When a 2D sheet of HfP₂O₆F₂ in No. 164 (3 layers) is calculated with r2SCAN+D3(BJ), the electron affinity is 2.8 eV.
We ran rev-vdW-DF2 on Sc₃Rh₂PdGa₃ in No. 157 and found that its density of states within about 0.4 eV of the Fermi energy is 0.677 states/eV per atom.
We ran HSE on a substitutional Se impurity at the S site in Cu₂ZnSiS₂Te₂ in No. 5 (1 in 8) and found that its computed widest gap in the density of states around EF is 1.711 eV and its computed HOMO-LUMO gap is 1.711 eV.
When BaPbAl₄O₈ in No. 6 is calculated with HSE, the directional harmonic mean hole mass ⟨1/mh*⟩⁻¹ is 2.417 m₀ and the formation energy referenced to the Ama2 phases of BaAl₂O₄ and PbAl₂O₄ is 1.657 meV per atom.
When NaBaAgSnSe₄(100) surface in No. 82 (3.7 Å film) is calculated with optB88-vdW (remark: doubtful: it includes the strain energy of another functional's geometry), the surface energy per unit area is 0.4 J/m2.
We ran LDA on CsLiPbSe₂(110) surface in No. 12 (8.6 Å film) and found that its ionization potential is 4.0 eV.
We ran r²SCAN on the (11-20) surface of Li2UN2 in P-3m1 (6.9 Å film) (remark: doubtful: it includes the strain energy of another functional's geometry) and found that its surface energy per unit area is 1.1 J/m2.
When a (110)-oriented slab of YAuAgIn (about 10 Å thick, with Cd for the outermost Ag) is calculated with HSE, the density of states within about 0.2 eV of the Fermi energy is 0.403 states/eV per atom.
When a substitutional Sn impurity at the Y site in Y₂Ru₂O₇ in No. 227 (1 in 8) is calculated with GGA-PBEsol (remark: doubtful: the cells may be in different spin or electronic states, so their differences needn't come from the stated change), the lattice volume change on a per-atom basis is -0.327 %.
When a neutral O-site vacancy (site 1 of 4) in RbAuS₂O₈ in No. 2 (36-atom cell, from the pure elements) is calculated with HSE, the E_f is 1.4 eV.
When Ge substituting for Al in purple plague (AuAl2) in Fm-3m (1 in 16) is calculated with GGA-PBEsol, the substitutional energy is 0.8 eV.
When W₂CoRh in No. 1 is calculated with r²SCAN, the computed Eg is 0.0 eV.